DFT results

Crystal; Space group; Case; Functional; Calculated smallest direct gap [eV]
Sn3S2Se4; R3; 0.5 GPa; HSE06@PBE; 1.496